Relaxed structures from a DFT study of interstitial In near the interface of amorphous Al2O3 on amorphous InGa3Zn2O8

They can include metastable forms and reference structures, such as a clean host or a free molecule. Learned potentials proposed many of the starting structures, and made any amorphous part.

A periodic cell (Al52Ga30In11O158Zn20, charge +1), relaxed in r2SCAN:
271
Lattice="11 0 0 0 11 0 0 0 25.3497" pbc="T T T"
O 7.865 9.368 0.111
Ga 8.373 3.711 0.168
O 0.273 9.805 0.283
In 2.561 3.832 0.38
Zn 3.585 0.608 0.737
O 5.868 7.131 0.727
Zn 7.514 0.292 0.8
Ga 5.662 5.161 0.941
Ga 9.541 9.022 0.881
Ga 3.189 7.139 1.038
O 3.782 5.371 1.115
O 5.836 3.189 1.218
In 10.816 6.091 1.242
O 1.385 7.615 1.234
O 8.832 5.232 1.259
O 9.154 2.588 1.452
O 0.395 0.872 1.726
O 2.958 2.274 1.718
Zn 0.114 2.783 1.675
O 3.237 10.127 1.936
Zn 1.394 9.593 1.957
O 8.909 10.436 2.105
O 6.293 0.414 2.328
O 9.706 7.69 2.254
O 0.705 4.47 2.413
Ga 5.765 7.628 2.573
Ga 6.058 2.166 2.701
O 3.896 7.616 2.695
O 6.162 5.678 2.786
Zn 8.204 6.328 2.91
Zn 8.924 3.625 2.992
Ga 10.219 0.304 3.052
Ga 2.831 2.153 3.522
In 7.171 9.677 3.465
O 0.207 9.724 3.591
Ga 3.878 10.147 3.631
O 4.649 2.75 3.892
O 7.368 2.704 3.914
Zn 4.807 4.923 3.919
O 0.751 6.786 4.019
Ga 10.301 8.025 4.098
O 10.051 1.772 4.197
Ga 1.125 4.924 4.169
O 9.065 5.068 4.182
Zn 2.645 7.259 4.183
O 2.793 0.522 4.303
O 8.326 7.836 4.426
O 1.738 3.088 4.641
O 5.379 10.039 4.639
O 3.107 5.39 4.77
O 8.506 10.71 4.86
O 2.919 8.98 5.021
Zn 1.437 10.339 5.009
Ga 8.285 1.54 5.053
O 5.405 7.47 5.401
Ga 5.403 2.64 5.611
O 5.926 4.446 5.673
Zn 10.896 2.729 5.755
In 8.024 4.527 5.862
O 0.468 4.717 5.962
O 10.419 8.273 6.009
O 6.632 1.359 6.081
Ga 4.489 8.965 6.084
In 7.385 7.447 6.273
O 8.921 2.743 6.443
Zn 4.719 6.041 6.439
In 2.413 3.989 6.625
O 0.483 10.574 6.622
Zn 10.746 6.363 6.677
In 9.322 9.986 6.663
O 4.028 2.562 6.823
O 8.844 6.018 7.106
O 4.539 10.518 7.133
O 7.262 9.328 7.24
Ga 6.321 10.935 7.249
O 1.014 2.482 7.463
Ga 0.737 8.837 7.622
Zn 1.67 0.646 7.719
O 1.243 7.099 7.66
O 3.666 5.21 7.803
O 6.214 6.406 7.777
O 4.085 8.183 8
O 8.875 0.437 8.09
Ga 4.501 1.99 8.517
In 8.047 2.308 8.5
O 10.094 9.141 8.604
O 6.168 1.198 8.682
O 7.06 4.134 8.712
O 1.913 9.793 8.678
Zn 2.798 6.82 8.807
Ga 3.803 9.91 8.839
Ga 5.359 4.923 8.891
O 3.211 0.839 9.02
Zn 8.62 5.368 9.055
Ga 0.318 2.81 9.188
In 5.972 7.902 9.235
O 9.612 3.42 9.447
O 4.53 3.377 9.715
O 0.162 1.017 9.832
O 1.607 3.995 9.809
O 5.444 9.799 9.828
Ga 9.61 10.937 9.765
O 10.151 6.286 10.05
O 7.828 7.276 9.975
Ga 9.535 8.001 9.955
O 4.81 6.286 10.072
Zn 1.794 0.133 10.344
O 8.234 1.08 10.549
Zn 6.368 0.341 10.593
O 2.077 6.957 10.686
Ga 3.056 3.379 10.836
O 9.733 9.524 11.074
In 0.667 5.429 11.153
O 2.923 9.821 11.164
O 2.447 1.774 11.527
In 9.181 2.616 11.678
Zn 7.829 6.322 11.793
Ga 4.383 6.351 11.873
Ga 2.171 8.342 11.923
O 5.31 1.07 12.048
O 10.986 3.576 12.039
O 8.189 4.478 12.12
O 3.492 4.678 12.095
Zn 3.666 0.18 12.407
O 6.059 6.995 12.363
O 10.292 1.072 12.842
Ga 1.074 1.519 12.796
Ga 9.837 9.135 12.904
O 3.484 7.545 13.004
O 8.505 7.833 12.995
O 0.623 8.371 13.018
O 0.618 5.688 13.268
O 1.996 0.011 13.449
Ga 6.18 1.875 13.414
O 8.027 2.126 13.605
Ga 6.742 8.269 13.56
O 5.984 3.692 13.66
Al 0.16 4.085 13.826
Zn 4.092 4.086 13.792
Al 7.83 4.092 13.82
O 6.59 10.065 13.776
O 1.374 2.796 14.022
Al 0.716 7.085 14.283
O 9.718 10.037 14.489
Ga 9.45 0.955 14.596
O 9.541 4.025 14.575
O 7.505 5.612 14.777
Al 3.756 7.52 14.849
O 4.214 5.712 14.995
O 5.526 1.371 15.122
O 5.784 7.618 15.092
O 3.418 9.319 15.101
Al 2.049 10.472 15.111
O 2.106 6.821 15.274
O 10.358 7.293 15.348
Al 6.493 10.857 15.321
O 3.314 3.432 15.525
Al 5.887 5.789 15.616
Al 8.796 6.5 15.712
Al 1.508 2.513 15.804
O 0.848 4.307 15.846
O 8.079 0.397 15.913
O 10.579 1.915 15.88
Al 2.548 5.144 15.853
O 2.333 0.95 16.021
Al 9.99 8.999 15.992
O 0.739 9.648 16.025
O 8.294 8.217 16.086
Al 4.824 2.702 16.175
Al 9.868 3.579 16.367
O 5.857 4.129 16.473
O 5.788 9.805 16.524
Al 6.635 8.211 16.74
Al 4.121 9.369 16.742
O 8.166 2.883 16.948
O 9.052 5.194 16.92
O 4.101 7.649 17.004
O 6.737 6.369 17.175
Al 7.382 4.432 17.35
Al 8.05 1.226 17.479
O 2.66 5.302 17.6
O 4.393 1.947 17.665
O 2.98 10.207 17.662
O 1.64 2.571 17.755
Al 1.232 9.626 17.753
Al 2.77 1.03 17.905
O 10.265 9.119 18.07
O 10.422 3.474 18.18
Al 2.946 6.973 18.152
O 1.489 7.964 18.238
O 6.625 0.62 18.33
Al 1.295 4.333 18.345
O 9.455 0.822 18.479
Al 0.02 1.805 18.523
O 6.941 8.534 18.466
O 0.994 0.211 18.566
O 0.225 5.728 18.592
Al 9.566 5.05 18.945
Al 7.344 6.831 18.934
Al 10.849 7.432 18.954
O 7.607 4.773 19.076
O 9.093 6.86 19.093
Al 5.224 1.553 19.209
Al 9.55 10.248 19.328
Al 6.471 10.061 19.371
O 3.483 0.941 19.672
O 4.825 9.335 19.666
O 3.554 6.787 19.781
O 6.058 2.895 20.13
O 1.999 4.226 20.066
O 6.057 6.427 20.096
O 0.576 1.883 20.239
O 8.056 10.078 20.219
Al 1.099 0.135 20.464
Al 6.257 4.681 20.505
O 5.798 0.445 20.618
O 2.22 9.725 20.601
O 9.901 4.644 20.657
O 0.292 7.471 20.676
Al 5.004 7.818 20.655
O 10.553 10.299 20.746
Al 3.893 10.479 20.674
Al 3.05 5.476 20.826
Al 1.425 3.001 21.237
O 4.478 4.588 21.413
Al 6.669 1.788 21.472
Al 0.16 5.778 21.515
Al 1.831 8.121 21.528
O 6.351 8.548 21.636
O 1.902 6.219 21.933
O 3.684 8.138 21.918
Al 7.707 9.543 21.875
O 8.347 2.284 21.972
O 7.291 4.828 22.008
Al 8.983 4.163 22.128
O 1.105 0.376 22.274
O 2.789 2.398 22.251
O 0.55 3.955 22.395
O 4.017 10.898 22.49
Al 4.234 3.337 22.644
Al 10.729 10.143 22.567
O 9.886 5.967 22.737
O 9.208 9.021 22.675
O 5.712 2.389 22.843
O 7.192 0.043 22.865
O 0.908 8.789 23.037
Al 2.579 0.774 23.056
Al 6.663 5.705 23.418
Al 8.527 1.283 23.461
O 5.103 6.366 23.546
Al 9.349 7.425 23.47
Al 4.245 7.852 23.533
Al 5.46 10.769 23.548
O 10.044 0.421 23.875
O 9.368 3.694 23.914
O 7.686 7.058 23.948
Al 0.127 3.903 24.066
O 5.403 9.103 24.168
O 4.124 3.422 24.409
O 2.188 0.445 24.715
O 2.903 7.91 24.695
Al 5.765 2.549 24.764
O 6.72 4.494 24.771
Al 1.069 8.318 24.778
O 7.572 1.871 24.859
Al 6.706 8.173 24.924
O 5.171 0.817 24.951
O 0.659 2.525 25.049
O 10.311 7.614 24.952
O 0.959 5.102 25.056
Al 0.463 0.664 25.215

A periodic cell (Al52Ga30In11O158Zn20, charge +3), relaxed in HSE06:
271
Lattice="11 0 0 0 11 0 0 0 25.3497" pbc="T T T"
Ga 8.343 3.84 0.209
O 7.784 9.351 0.186
O 0.264 9.973 0.247
In 2.485 3.896 0.417
Zn 7.19 0.232 0.534
Zn 3.597 0.708 0.645
Ga 9.552 9.227 0.813
Ga 5.544 5.168 0.949
O 3.715 5.537 1.031
Ga 3.153 7.305 1.022
O 8.932 5.482 1.09
O 6.209 7.145 1.058
O 5.754 3.194 1.193
In 10.919 6.188 1.191
O 1.371 7.763 1.234
O 2.974 2.314 1.663
O 3.237 10.146 1.725
O 0.289 1.004 1.764
Zn 10.778 2.896 1.796
O 8.84 3.051 1.809
Zn 8.028 6.932 1.887
Zn 1.368 9.875 1.893
O 8.934 10.543 2.132
O 6.233 0.422 2.22
O 9.769 7.866 2.202
O 0.739 4.509 2.337
Ga 6.084 2.175 2.645
O 3.907 7.79 2.675
O 5.957 5.386 2.82
Ga 5.602 7.219 3.097
Ga 10.22 0.372 3.165
Zn 8.268 4.236 3.254
Ga 2.832 2.012 3.434
O 7.287 7.992 3.442
Ga 3.841 9.927 3.417
In 7.266 10.104 3.445
O 0.305 9.806 3.619
O 4.642 2.524 3.869
Ga 10.555 8.073 3.869
O 7.269 2.626 3.986
Zn 4.733 4.569 4.017
O 0.806 6.747 3.965
O 2.816 0.349 4.128
Ga 1.248 4.811 4.077
Zn 2.685 7.16 4.227
O 10.077 1.817 4.319
O 5.397 9.795 4.353
O 1.822 2.978 4.572
O 3.06 5.291 4.68
O 8.339 5.458 4.713
O 8.657 10.742 4.894
O 2.961 8.893 4.964
Ga 8.321 1.596 5.124
O 5.29 7.223 5.051
Zn 1.574 10.295 5.09
In 7.603 7.323 5.48
O 9.659 8.023 5.501
Ga 5.407 2.411 5.592
O 5.761 4.216 5.737
O 0.534 4.637 5.814
Zn 10.738 2.845 5.872
Ga 4.598 8.804 5.885
O 6.634 1.134 6.038
In 2.462 3.828 6.506
Zn 4.903 5.93 6.468
O 8.816 2.687 6.588
In 7.755 4.582 6.575
Zn 10.772 6.229 6.62
In 9.32 9.791 6.712
O 0.594 10.222 6.723
O 3.972 2.325 6.771
O 7.254 9.145 6.944
O 4.587 10.314 6.986
O 6.702 6.423 7.176
Ga 6.364 10.736 7.232
O 1.381 7.017 7.352
O 0.962 2.464 7.484
O 9.309 5.539 7.537
O 4.309 7.89 7.706
Zn 1.459 0.604 7.778
O 3.72 5.039 7.756
Ga 0.902 8.672 7.832
O 8.885 0.209 8.202
Ga 4.427 1.707 8.43
O 10.148 8.727 8.404
O 6.836 3.881 8.456
In 7.996 2.125 8.572
O 6.123 0.979 8.666
Zn 2.879 6.707 8.658
Ga 3.927 9.622 8.658
O 3.131 0.52 8.834
In 6.274 7.651 8.842
Ga 5.191 4.541 8.959
O 2.13 9.254 8.996
Ga 0.338 2.744 9.252
Zn 9.186 5.226 9.373
O 9.59 3.244 9.565
O 5.568 9.513 9.598
O 0.275 0.855 9.695
O 4.426 3.033 9.711
O 1.626 3.909 9.86
O 5.091 6.104 9.894
O 7.975 7.074 9.915
Ga 9.595 10.994 9.93
Ga 9.609 7.919 9.958
O 10.465 6.366 10.342
Zn 1.958 10.962 10.369
Zn 6.261 0.133 10.583
O 8.186 1.071 10.592
O 2.497 6.843 10.708
Ga 3.033 3.208 10.896
O 9.785 9.479 11.006
In 0.957 5.375 11.305
O 3.067 9.77 11.351
O 2.395 1.626 11.523
Ga 4.301 6.382 11.657
In 9.179 2.629 11.762
Zn 7.704 6.309 11.779
O 5.319 0.992 12.046
O 3.525 4.606 12.004
Ga 2.257 8.303 11.986
O 10.99 3.594 12.076
O 8.157 4.471 12.105
O 5.957 7.042 12.264
Zn 3.712 0.097 12.608
O 10.278 1.035 12.796
Ga 1.067 1.431 12.848
O 8.422 7.861 12.919
Ga 9.834 9.053 12.886
O 0.622 8.27 12.952
O 3.465 7.426 13.067
Ga 6.187 1.857 13.393
O 0.802 5.615 13.356
Ga 6.657 8.27 13.507
O 1.973 10.96 13.527
O 8.033 2.115 13.609
O 5.991 3.669 13.638
Al 7.818 4.102 13.823
Zn 4.131 4.173 13.772
O 6.527 10.062 13.77
Al 0.183 4.051 13.878
O 1.374 2.737 14.026
Al 0.758 7.059 14.305
O 9.729 10.011 14.444
Ga 9.439 0.931 14.591
O 9.534 4.041 14.57
O 7.492 5.62 14.769
Al 3.758 7.499 14.889
O 4.211 5.704 15.044
O 5.515 1.373 15.1
O 5.786 7.617 15.083
O 3.423 9.311 15.115
Al 2.048 10.453 15.189
O 10.337 7.285 15.278
Al 6.473 10.856 15.315
O 2.106 6.836 15.358
O 3.312 3.437 15.504
Al 5.889 5.797 15.638
Al 8.785 6.494 15.711
Al 1.519 2.513 15.813
O 0.841 4.288 15.825
O 8.068 0.387 15.898
O 10.553 1.911 15.856
Al 2.547 5.133 15.872
O 2.329 0.953 16.049
Al 9.988 8.985 15.955
O 8.311 8.214 16.095
O 0.716 9.634 16.05
Al 4.819 2.711 16.162
Al 9.857 3.575 16.369
O 5.868 4.13 16.471
O 5.784 9.812 16.529
Al 6.642 8.224 16.73
Al 4.122 9.363 16.757
O 9.047 5.195 16.921
O 8.167 2.887 16.957
O 4.115 7.647 17.016
O 6.741 6.386 17.176
Al 7.381 4.432 17.363
Al 8.056 1.227 17.466
O 2.648 5.296 17.617
O 4.391 1.961 17.658
O 2.964 10.203 17.658
O 1.631 2.584 17.759
Al 1.208 9.624 17.783
Al 2.767 1.039 17.908
O 10.28 9.125 18.111
O 10.417 3.489 18.184
Al 2.943 6.972 18.151
O 6.626 0.659 18.338
O 1.492 7.965 18.26
Al 1.295 4.337 18.378
O 9.453 0.822 18.471
Al 0.015 1.818 18.523
O 6.933 8.561 18.458
O 0.998 0.227 18.575
O 0.23 5.736 18.635
Al 9.561 5.073 18.944
Al 7.348 6.861 18.921
Al 10.844 7.451 18.962
O 7.587 4.804 19.087
O 9.092 6.875 19.07
Al 5.216 1.602 19.211
Al 6.478 10.105 19.349
Al 9.543 10.258 19.34
O 3.487 0.967 19.666
O 4.85 9.385 19.703
O 3.578 6.811 19.776
O 2.019 4.254 20.091
O 6.093 6.504 20.136
O 0.58 1.921 20.229
O 5.991 2.981 20.157
O 8.038 10.072 20.229
Al 1.092 0.17 20.458
Al 6.26 4.757 20.53
O 5.808 0.519 20.635
O 2.225 9.76 20.623
O 9.866 4.713 20.674
O 0.257 7.528 20.687
Al 5.009 7.867 20.672
Al 3.886 10.527 20.671
Al 3.04 5.534 20.843
O 10.539 10.356 20.755
Al 1.401 3.04 21.245
Al 6.643 1.882 21.474
O 4.484 4.738 21.537
Al 0.135 5.836 21.498
Al 1.803 8.162 21.532
O 6.291 8.625 21.767
O 1.866 6.265 21.92
O 3.679 8.114 21.937
Al 7.689 9.601 21.901
O 8.315 2.384 21.974
Al 8.966 4.235 22.145
O 7.269 4.915 22.054
O 2.789 2.463 22.241
O 1.091 0.442 22.258
O 0.499 3.966 22.401
O 3.995 10.939 22.497
Al 10.713 10.227 22.564
Al 4.209 3.407 22.672
O 9.198 9.101 22.697
O 9.919 6.023 22.776
O 7.205 0.119 22.888
O 5.692 2.461 22.863
Al 2.558 0.849 23.027
O 0.895 8.873 23.026
Al 8.527 1.406 23.462
Al 6.697 5.793 23.476
Al 9.389 7.505 23.474
Al 5.471 10.832 23.493
Al 4.244 8.031 23.558
O 10.032 0.533 23.866
O 9.314 3.782 23.944
O 5.285 6.691 23.928
O 7.76 7.104 23.997
Al 0.075 4.026 24.067
O 5.375 9.24 24.277
O 4.094 3.502 24.435
O 2.139 0.657 24.692
O 2.884 8.064 24.689
Al 5.765 2.635 24.754
O 6.682 4.569 24.819
Al 1.062 8.46 24.766
O 5.253 0.866 24.934
O 7.602 1.97 24.89
Al 6.6 8.107 24.919
O 0.989 5.209 25.002
O 10.33 7.767 24.954
Al 0.416 0.847 25.212
O 0.494 2.682 25.157

A periodic cell (Al52Ga30In11O158Zn20, charge +1), relaxed in HSE06:
271
Lattice="11 0 0 0 11 0 0 0 25.3497" pbc="T T T"
Ga 8.412 3.821 0.151
O 7.878 9.361 0.174
O 0.246 9.873 0.249
In 2.564 3.887 0.374
Zn 7.536 0.298 0.685
Zn 3.602 0.664 0.676
O 5.971 7.15 0.835
Ga 5.598 5.13 0.879
Ga 9.566 9.045 0.909
O 3.755 5.481 1.035
Ga 3.182 7.253 1.026
O 8.918 5.385 1.106
O 5.783 3.155 1.155
In 10.903 6.123 1.181
O 1.387 7.694 1.188
O 9.138 2.714 1.443
Zn 0.089 2.842 1.61
O 0.379 0.922 1.7
O 2.963 2.306 1.675
O 3.275 10.141 1.817
Zn 1.41 9.847 1.868
O 8.935 10.508 2.124
O 6.261 0.384 2.179
O 0.794 4.491 2.317
O 9.808 7.74 2.313
Ga 6.036 2.133 2.623
O 6.051 5.458 2.738
Ga 5.692 7.304 2.688
O 3.934 7.748 2.682
Zn 8.329 6.297 2.78
Ga 10.245 0.378 3.081
Zn 8.91 3.505 3.131
O 7.237 7.966 3.381
Ga 2.828 2.082 3.474
Ga 3.834 9.982 3.538
In 7.227 10.067 3.485
O 0.324 9.839 3.56
O 7.348 2.513 3.844
O 4.66 2.592 3.868
O 1.003 6.77 3.912
Ga 10.707 8.06 3.926
Zn 4.848 4.674 3.976
Ga 1.248 4.869 4.08
O 9.023 5.073 4.133
O 2.821 0.432 4.195
O 10.016 1.852 4.206
Zn 2.896 7.136 4.321
O 5.388 9.814 4.453
O 1.722 2.988 4.579
O 3.124 5.207 4.67
O 8.633 10.728 4.905
O 2.874 8.967 4.983
Ga 8.28 1.556 5.144
Zn 1.499 10.384 5.087
O 5.015 7.296 5.35
Ga 5.409 2.493 5.604
O 9.945 8.051 5.586
O 5.938 4.269 5.683
In 7.211 7.453 5.732
Zn 10.776 2.879 5.8
O 0.525 4.724 5.832
O 6.6 1.175 6.012
In 8.029 4.834 5.984
Ga 4.38 8.872 6.103
O 8.79 2.806 6.463
In 2.403 3.904 6.549
Zn 4.814 5.804 6.532
Zn 10.733 6.368 6.61
In 9.271 9.77 6.703
O 0.476 10.317 6.676
O 4.006 2.478 6.783
O 4.487 10.468 7.043
O 7.155 9.23 7.057
Ga 6.273 10.844 7.278
O 0.951 2.458 7.462
O 9.238 5.581 7.461
O 1.318 7.115 7.451
Zn 1.463 0.584 7.846
O 3.546 5.108 7.798
Ga 0.82 8.773 7.817
O 6.186 6.152 7.871
O 4.061 8.151 7.977
O 8.884 0.304 8.152
Ga 4.459 1.977 8.491
In 8.045 2.257 8.499
O 10.073 8.809 8.458
O 6.144 1.188 8.627
Zn 2.791 6.697 8.761
O 1.924 9.749 8.842
Ga 3.808 9.9 8.792
O 3.189 0.801 8.983
O 7.101 4.006 9.105
Ga 5.443 4.866 9.072
In 5.972 7.836 9.083
Ga 0.351 2.788 9.219
Zn 8.739 5.145 9.232
O 9.634 3.246 9.561
O 4.483 3.334 9.717
O 5.481 9.788 9.673
O 0.234 0.943 9.763
Ga 9.583 0.016 9.88
O 1.574 3.998 9.878
Ga 9.444 7.963 9.947
O 4.765 6.296 10.114
O 7.717 7.434 10.067
Zn 1.896 0.14 10.439
O 9.95 6.266 10.42
Zn 6.32 0.315 10.577
O 8.195 1.072 10.607
O 1.942 6.981 10.611
Ga 3.044 3.39 10.866
O 9.797 9.52 11.013
In 0.641 5.434 11.222
O 2.983 9.795 11.269
O 2.438 1.785 11.557
In 9.154 2.642 11.718
Zn 7.896 6.339 11.79
Ga 4.46 6.335 11.924
Ga 2.179 8.294 11.901
O 5.325 1.032 12.087
O 10.97 3.581 12.098
O 3.532 4.668 12.114
O 8.176 4.468 12.178
Zn 3.698 0.128 12.521
O 6.106 6.917 12.473
O 10.298 1.077 12.833
Ga 1.074 1.545 12.835
Ga 9.87 9.135 12.877
O 3.475 7.496 13.004
O 8.526 7.868 13.007
O 0.638 8.361 13.025
O 0.646 5.679 13.324
Ga 6.199 1.857 13.44
O 1.992 0.046 13.497
O 8.04 2.115 13.645
Ga 6.771 8.256 13.593
O 5.993 3.664 13.717
Zn 4.108 4.087 13.819
O 6.576 10.047 13.816
Al 0.149 4.088 13.865
Al 7.825 4.094 13.866
O 1.369 2.814 14.064
Al 0.722 7.093 14.307
O 9.727 10.043 14.469
Ga 9.451 0.956 14.599
O 9.539 4.04 14.621
O 7.509 5.607 14.831
Al 3.754 7.514 14.857
O 4.217 5.713 15.02
O 5.532 1.363 15.146
O 5.788 7.621 15.125
O 3.416 9.32 15.1
Al 2.044 10.476 15.142
O 2.111 6.824 15.298
O 10.355 7.296 15.362
Al 6.498 10.851 15.35
O 3.321 3.436 15.545
Al 5.886 5.798 15.647
Al 8.798 6.501 15.749
Al 1.505 2.521 15.835
O 8.088 0.39 15.931
O 10.57 1.919 15.891
O 0.855 4.308 15.905
Al 2.556 5.145 15.872
O 2.325 0.957 16.044
Al 9.983 9.007 15.971
O 0.727 9.65 16.033
O 8.296 8.222 16.101
Al 4.832 2.706 16.188
Al 9.866 3.578 16.395
O 5.854 4.137 16.508
O 5.783 9.808 16.552
Al 4.117 9.367 16.742
Al 6.633 8.216 16.756
O 8.166 2.893 16.97
O 9.058 5.199 16.958
O 4.095 7.653 17.009
O 6.742 6.377 17.2
Al 7.383 4.442 17.369
Al 8.058 1.233 17.487
O 2.663 5.312 17.614
O 4.389 1.943 17.67
O 2.966 10.203 17.652
O 1.638 2.571 17.772
Al 1.216 9.627 17.759
Al 2.767 1.028 17.908
O 10.272 9.128 18.086
O 10.427 3.482 18.2
Al 2.938 6.983 18.151
O 1.484 7.97 18.246
O 6.632 0.636 18.338
Al 1.287 4.343 18.332
O 9.462 0.834 18.485
Al 0.026 1.812 18.532
O 6.939 8.54 18.48
O 0.994 0.214 18.573
O 0.227 5.738 18.613
Al 9.566 5.069 18.947
Al 7.348 6.841 18.945
Al 10.847 7.445 18.962
O 7.599 4.79 19.095
O 9.094 6.872 19.095
Al 5.22 1.561 19.208
Al 9.558 10.261 19.328
Al 6.476 10.075 19.373
O 3.481 0.94 19.671
O 4.828 9.357 19.661
O 3.564 6.807 19.772
O 6.032 2.922 20.128
O 2.018 4.237 20.051
O 6.066 6.452 20.115
O 0.59 1.891 20.241
O 8.062 10.088 20.214
Al 1.105 0.143 20.461
Al 6.25 4.705 20.511
O 5.803 0.468 20.617
Al 5.006 7.841 20.646
O 2.221 9.728 20.603
O 9.885 4.68 20.664
O 0.282 7.492 20.682
O 10.554 10.32 20.747
Al 3.887 10.483 20.666
Al 3.049 5.499 20.811
Al 1.446 3.017 21.217
O 4.477 4.634 21.43
Al 6.659 1.82 21.455
Al 0.157 5.798 21.508
Al 1.829 8.13 21.526
O 6.336 8.596 21.641
O 8.334 2.321 21.937
O 1.901 6.241 21.911
O 3.694 8.136 21.917
Al 7.712 9.566 21.871
O 7.282 4.862 22.017
Al 8.965 4.185 22.112
O 2.802 2.414 22.241
O 1.113 0.386 22.264
O 0.567 3.981 22.357
O 4.02 10.897 22.477
Al 4.233 3.368 22.64
Al 10.729 10.164 22.555
O 9.208 9.046 22.677
O 5.716 2.429 22.826
O 9.909 5.993 22.758
O 7.206 0.07 22.851
Al 2.587 0.788 23.035
O 0.902 8.811 23.027
Al 8.534 1.34 23.425
Al 6.677 5.746 23.427
Al 9.367 7.457 23.478
Al 4.268 7.899 23.532
Al 5.478 10.768 23.509
O 5.133 6.421 23.641
O 10.039 0.466 23.836
O 9.37 3.702 23.877
O 7.701 7.096 23.946
Al 0.131 3.941 24.017
O 5.44 9.123 24.186
O 4.132 3.467 24.4
O 2.171 0.488 24.689
Al 5.778 2.55 24.725
O 2.921 8.005 24.679
O 7.586 1.893 24.83
O 6.74 4.528 24.777
Al 1.077 8.386 24.769
O 5.178 0.833 24.886
O 0.637 2.565 25.01
O 0.989 5.125 24.992
O 10.318 7.675 24.962
Al 6.718 8.17 24.962
Al 0.443 0.727 25.158
